Simulation summary

densified amorphous SiO2 network, reaction Si-O + H2O → Si-OH + H-O of one molecule with one Si-O bond, 3 typical bonds, averaged | r2SCAN on r2SCAN+rVV10 geometries (remark: barely checked against measurements; the glass is a bond-switching model; probably about 0.2 eV too low, to judge by coupled cluster on molecules; at some sites the attacked bond doesn't fully break; includes the molecule's move from another atom, where it may react more easily) | activation barrier (from the molecule's lowest state beside the bond) 1.67 eV
am-InGaZnO4, O atom (bonded to 1 In, 2 Ga and 1 Zn; 2.70 Å from the defect) at interstitial H (charge -1; as H on metal; nearest metals Ga at 1.6 Å, Zn at 1.8 Å, Ga at 2.9 Å, In at 3.0 Å and Ga at 3.2 Å) | HSE06 on r2SCAN geometries (remark: such values missed their lab check; a learned potential made the glass; usually not the lowest form at this charge) | quadrupole coupling C_Q of ¹⁷O -2.75 MHz